Compound	Space group	Functional	Remark	Result
AlNpF6	No. 225	r²SCAN shifted to the HSE06 gap	-	refractive index n (λ → ∞) 1.40; high-frequency relative permittivity 1.97; n at 589 nm 1.41; Abbe number (ν_d) 62; photon energy hν at the 1 per micron onset of direct absorption 5.52 eV; calculated onset energy in excess of the band gap E_g 1.82 eV
glaserite-type Rb3NaRu2O8	-	r²SCAN shifted to the HSE06 gap	-	refractive index n (λ → ∞) 1.89; high-frequency relative permittivity 3.56; n at 589 nm 1.97; double refraction at long wavelengths 0.067; Δn(589 nm) 0.067; photon energy hν at the 1 per micron onset of direct absorption 2.63 eV
K2Mo2O5(C2O4)2·2H2O	No. 14	r²SCAN+U+rVV10 shifted to the HSE06 gap	-	refractive index n (λ → ∞) 1.77; high-frequency relative permittivity 3.12; n at 589 nm 1.81; double refraction at long wavelengths 0.197; Δn(589 nm) 0.215; Abbe number (ν_d) 27
Fe13O15	No. 2	r²SCAN+U shifted to the HSE06 gap	-	refractive index n (λ → ∞) 2.31; high-frequency relative permittivity 5.34; n at 589 nm 2.90; double refraction at long wavelengths 0.135; Δn(589 nm) 0.986; photon energy hν at the 1 per micron onset of direct absorption 2.01 eV
CaIr4In2Ge4	No. 121	r²SCAN shifted to the HSE06 gap	-	refractive index n (λ → ∞) 4.33; high-frequency relative permittivity 18.8; n at 589 nm 4.52; double refraction at long wavelengths 0.324; Δn(589 nm) 0.235; photon energy hν at the 1 per micron onset of direct absorption 0.91 eV
K2Li2PaSe4	No. 12	r²SCAN+rVV10 shifted to the HSE06 gap	-	refractive index n (λ → ∞) 2.11; high-frequency relative permittivity 4.45; n at 589 nm 2.20; double refraction at long wavelengths 0.087; Δn(589 nm) 0.105; photon energy hν at the 1 per micron onset of direct absorption 2.64 eV
MgZnGeO4	No. 91	r²SCAN shifted to the HSE06 gap	-	refractive index n (λ → ∞) 1.82; high-frequency relative permittivity 3.30; n at 589 nm 1.84; double refraction at long wavelengths 0.003; Δn(589 nm) 0.003; Abbe number (ν_d) 48
Ba2PrRuO6	No. 225	r²SCAN shifted to the HSE06 gap	4f levels left out	refractive index n (λ → ∞) 2.24; high-frequency relative permittivity 5.02; n at 589 nm 2.37; photon energy hν at the 1 per micron onset of direct absorption 2.99 eV; calculated onset energy in excess of the band gap E_g 0.73 eV; photon energy hν at the 10 per micron onset of direct absorption 3.08 eV